DFT results

[DFT-HSE06] L12 PtPd3 (Pm-3m): electronic density of states near the Fermi level (within about 0.2 eV) = 1.304 states/eV per atom, average vF = 3.258 10⁵ m/s